Calculated properties

When H4MnO2F2 in #12 is calculated with HSE06+BSE, the E_b^exc of the direct-exciton ground state is 1.304 eV, the reflectivity at 589 nm is 4.060 % and the n at 589 nm is 1.505.
When K6OSe2 in P-3m1 (+4.5% shear strain between [1-100] and [0001]) is calculated with HSE06+BSE, the E_b^exc of the direct-exciton ground state is 0.677 eV and the energy of the first bright exciton is 2.004 eV.